Computed values

PBEsol on HSE06 geometries gives Si-site P in β-silicon nitride (charge -2, spin 1/2, about C1 symmetry, nucleus: Si with 4 N at 1.72 to 1.74 Å, 5.18 Å from the atom with the most spin) (remark: this charge is never the stable one) an integrated spin magnetization in the atom's Voronoi volume of 0.002 electrons.
RPBE//r²SCAN+rVV10 predicts that an inhibitor layer of butanethiol (bound by BuSH → C4H9S* + ½ H2) on clean Ru(0001) surface (simulation cell cross-section 1.57 nm²) (remark: r2SCAN+rVV10 missed its lab check on layers' densities and losses) has a mean reaction energy of the molecules added between 4.4 and 5.1 per nm² of 0.33 eV, a mean reaction energy of the molecules added between 5.1 and 5.7 per nm² of 0.21 eV and a mean reaction energy of the molecules added between 5.7 and 6.3 per nm² of 3.10 eV.
LAK on r²SCAN geometries predicts that a Zn atom (bonded to 4 O; 3.32 Å from the defect) at interstitial H (charge -1; as H on metal; nearest metals Zn at 1.7 Å, In at 2.0 Å, Ga at 2.7 Å, In at 3.2 Å and In at 3.3 Å) in amorphous In-Ga-Zn oxide (In:Ga:Zn = 2:1:1) (remark: such values missed their lab check; a learned potential made the glass; usually not the lowest form at this charge) has a ⁶⁷Zn quadrupole coupling C_Q (eQV_zz/h) of 24.2 MHz.
RPA@PBEsol//r²SCAN+rVV10 gives pyridine adsorbed on amorphous HfO2 with 6.7 OH per nm² (molecular adsorption, coverage 0.84 nm⁻²) (remark: not checked against measurements; one small patch, and a learned potential made the glass) an energy of adsorption, negative when adsorption is favorable of -1.20 eV.
r²SCAN+rVV10 gives the etch step (*Si)(*SiH)2SiH + H2O(g) + H2O(g) → (*Si)(*SiH)2Si(OH) + H2(g) + H2O(g) (H2O replacing H, with a second H2O as the proton's relay) on Si(110), with one H on each top Si atom (1.25 nm² cell) (remark: its k-points omit Γ, so the gap may be too wide) a vacuum-referenced highest occupied eigenvalue of the slab prior to the step of -5.31 eV, a vacuum-aligned LUMO level of the starting slab of -3.23 eV and a vacuum-referenced energy of the slab's highest occupied state after reaction and desorption of any volatile product of -5.38 eV.
B3LYP-D4/C-PCM gives the oxidative attack of the aqueous HO2⁻ ion on the Ge–Si bond of Ge(OSiH3)2(SiH3)-SiH3 (a model cluster for SiGe covered by its native oxide) (1 M etchant, +3 explicit H2O, multi-step oxidation) (remark: this method missed its lab check; ωB97M-V's barriers for Ge and SiGe are far above those from measured etch rates) a free-energy increase ΔG at 25 °C between the two states identified by ωB97M-V as setting the barrier of 29.2 kJ/mol.
HSE06 on r²SCAN geometries predicts that a Zn atom (bonded to 4 O at 1.90 to 2.22 Å) in low-density a-InGaZnO4 (ρ = 4.75 g/cm³) (quenched structure 5, no defects) (remark: such values missed their lab check; a learned potential made the glass; the sign means little, as η is near 1) has a ⁶⁷Zn quadrupole coupling C_Q (eQV_zz/h) of -23.4 MHz.
HSE06 at r²SCAN's lattice predicts that Ge-site P next to an interstitial H atom in zinc-blende Si0.5Ge0.5 (an ordered alloy, charge 0, C3v symmetry, local vibrational mode: the 2nd highest of 4, a bend or wag of H across its bond to Si, 2-fold degenerate) has a harmonic vibrational frequency (64-site supercell, single k-point) of 804 1/cm.
ωB97X-D3(BJ) gives gaseous MoCl4(NEtMe)⁻ (triplet, anion of: tetrachloro(ethylmethylamido)molybdenum) a zero-point energy of 3.163 eV.
rev-vdW-DF2 predicts that AlHCl2_ads on nickel (111) (remark: this method missed its lab check on binding energies; some starts fell apart, so it may be short-lived) has a harmonic-oscillator adsorption free energy at 10 Pa, 200 °C of -0.49 eV, a harmonic-oscillator adsorption free energy at 10 Pa, 300 °C of -0.25 eV and a harmonic-oscillator adsorption free energy at 10 Pa, 400 °C of 0.00 eV.
DFT (LDA) gives wurtzite Al0.75Sc0.25N with Ca on 2.08% of the cation sites and Si on 2.08% of the cation sites (stress-free, one quasi-random Al34Sc12SiCaN48 cell) a v_L along c at constant D of 9.10 km s⁻¹.
r²SCAN+rVV10 predicts that a short-circuited capacitor of tetragonal P4mm BaTiO3(001) with Ru-terminated RuAl(001) electrodes (17 cation planes thick, ending in TiO2, CsCl-type RuAl strained to fit the film, abrupt single-domain model, at the interface that the polarization points toward) (remark: not checked against measurements; the electrode is strained by up to 5.9%) has an interplanar distance from the film's interfacial cation layer to the nearest electrode plane of 1.94 Å, a buckling of the interfacial electrode plane of 0.00 Å, a Bader charge per unit area of the electrode half nearer the interface of 0.64 e/nm², an average net Bader charge of the outermost O in the film of -1.19 e and a max. height of film O above the film's terminating cation layer of -0.11 Å.
DFT-HSE06 gives O-site C next to O-site C in alpha-quartz silica (space group P3221) (charge -1, spin 1/2, about C1 symmetry, nucleus: C with 1 C at 1.48 Å and 2 Si at 1.80 to 1.82 Å, part of the defect, 1.48 Å from the atom with the most spin) an isotropic ¹³C hyperfine coupling constant of 25.2 MHz, a ¹³C anisotropic hyperfine parameter b (A∥ = a + 2b) of 33.0 MHz, an integrated spin magnetization in the atom's Voronoi volume of 0.367 electrons, a s-orbital spin population in the atom's PAW sphere of 0.009 electrons and an integrated p spin density inside the atomic PAW sphere of 0.171 electrons.
r²SCAN ΔSCF on r²SCAN+rVV10 geometries gives an O atom (bonded to C; O-C 1.14 Å; one of 3 alike) of intact adsorbed Mo(CO)6 on O(2×1)/Mo(110) with threefold-hollow adsorption at θ_O = 0.5 (coverage 0.89 × 10¹⁴ cm⁻²) (remark: not checked against measurements; at best metastable, as a reacted form is lower) a shift in oxygen 1s binding energy, referred to the vacuum level by adding the adsorbate-free surface's work function, from that of oxygen bonded to carbon in molybdenum hexacarbonyl vapor of -1.92 eV, an initial-state part of the O 1s shift (relative to O bonded to C in gaseous hexacarbonylmolybdenum, after adding the adsorbate-free surface's work function) of -0.16 eV and a final-state (screening) part of the O 1s shift (relative to O bonded to C in gaseous hexacarbonylmolybdenum, after adding the adsorbate-free surface's work function) of -1.76 eV.
DFT-HSE06 predicts that Ti-site Ca in anatase (titanium dioxide) (remark: a further charge may be stable) has a highest stable charge q of 2 e and a q_min (lowest stable charge state) of -2 e.
transition-state theory on optB88-vdW//r²SCAN+rVV10 predicts that tricarbonyl(2,3-dimethylbutadiene)ruthenium adsorbed on a full inhibitor layer of butylphosphonic acid (bound by BuPO3H2 → PC4H10O3* + ½ H2; 5.4 per nm²) on bare Cu(111) (1.48 nm² cell, gas at 10 Pa) (remark: not checked against measurements; with estimated vibrations) has a log10 of the equilibrium fractional coverage by the intact molecule at 250 °C, ignoring reactions of -9.6.
harmonic transition-state theory on r²SCAN+rVV10//rev-vdW-DF2 gives the reaction Ti(CH3)2(Cp)* → Ti(CH3)2* + (Cp)* on Si-terminated C49-TiSi2(021) (axes a < c < b) (remark: the same calculation in rev-vdW-DF2 missed its lab check on barriers; a bond is so stretched that an adsorbate may be little more than its pieces) a log10 of the backward rate constant in site⁻¹ s⁻¹ at 300 °C and unit coverages of 2.6.
r²SCAN+rVV10 predicts that ferroelectric t-PbTiO3(001) (P4mm) between (001)-oriented platinum plates with no voltage across them (17 cation planes thick, ending in TiO2, fcc Pt strained to fit the film, abrupt single-domain model, with Nb in place of all the outermost cations at its top interface, polarized toward the top interface, planes counted from the interface that the polarization points away from) (remark: not checked against measurements) has a DOS at the Fermi level in cation layer 7 of 1.7e-06 per eV per cation, a DOS at the Fermi level in cation layer 8 of 9.9e-07 per eV per cation, a DOS at the Fermi level in cation layer 9 of 3.3e-07 per eV per cation, a DOS at the Fermi level in cation layer 10 of 1.5e-06 per eV per cation, a DOS at the Fermi level in cation layer 11 of 7.8e-06 per eV per cation and a DOS at the Fermi level in cation layer 12 of 1.6e-05 per eV per cation.
r²SCAN + T-matrix and Boltzmann transport predicts that Co on Mg's site in MgO (space group Fm-3m) (charge +1, no free-carrier scattering, 1e20 defects/cm³) (remark: this method missed its lab check on dopants that give free carriers; the defect's scattering is probably a little low) has a LTC at 300 K with the defect modelled solely by changes in interatomic force constants of 49.2 W m⁻¹ K⁻¹.
rev-vdW-DF2 gives the elementary step *CH3CH2CH2 → *CH3CHCH2 + *H on the Ni/Si-terminated (010) facet of NiSi in the cell setting with b < a < c a C-H separation at the saddle point for the dissociating bond of 2.01 Å, an abs(ν_imag) at the TS, rigid slab of 194 1/cm, a net QTAIM charge on the adsorbate in the transition state of -0.68 e and an E_ZPE(TS) − E_ZPE(IS) of -0.16 eV.
r²SCAN+rVV10 gives a freestanding (0001)-oriented film of wurtzite AlN (P63mc, 7 cation layers thick) (2×2 surface unit cell (33 Å²) with 3 each of OH⁻ and H⁺ adsorbed on the positive and negative sides, respectively) (remark: not checked against measurements) an effective coordination number CN_eff for cation plane 1, starting from the surface with positive polarization charge of 4.4, an effective coordination number CN_eff for cation plane 2, starting from the surface with positive polarization charge of 4.0, an effective coordination number CN_eff for cation plane 3, starting from the surface with positive polarization charge of 4.0, an effective coordination number CN_eff for cation plane 4, starting from the surface with positive polarization charge of 4.0, an effective coordination number CN_eff for cation plane 5, starting from the surface with positive polarization charge of 4.0 and an effective coordination number CN_eff for cation plane 6, starting from the surface with positive polarization charge of 4.0.
r²SCAN + Boltzmann transport with electron-phonon scattering gives Pd5SnP (space group P4/mmm) (remark: this method missed its lab check on Hall coefficients for a constant mean free path) a normal Hall coefficient at 295 K (low field along a, negative for n-type conduction) of 1.22 ×10⁻¹⁰ m³/C, a low-field ordinary R_H (295 K, H ∥ c) of -3.05 ×10⁻¹⁰ m³/C and a direction-averaged initial slope dρ_H/dB of the ordinary Hall resistivity at 295 K (negative if electron-like) of -0.205 ×10⁻¹⁰ m³/C.
DFT-r2SCAN predicts that Ca and Ge co-doped wurtzite GaN (16.7% and 16.7% of cation sites, respectively) (unstressed, disorder represented by a single Ga32Ca8Ge8N48 quasirandom cell) (remark: the same calculation in r2SCAN+rVV10 missed its lab check) has a high-frequency dielectric constant perpendicular to the c axis of 5.62 and an extraordinary component of the high-frequency dielectric tensor, E ∥ c of 5.72.
DFT-r2SCAN predicts that the Ti-F pair (Ti on Al's site and F off-centre on a vacant Al site) in Al (space group Fm-3m) (108-site supercell, 2.12 Å apart, on lattice sites 2.82 Å apart, sharing 2 host neighbours, F beside 2 Al) (remark: this method missed its lab check on indium's pairs in Cu and Ag; may include binding to the vacancy beside F; the interaction reaches far, so further shells and periodic images may matter) has a binding energy (positive for attraction) of -0.132 eV.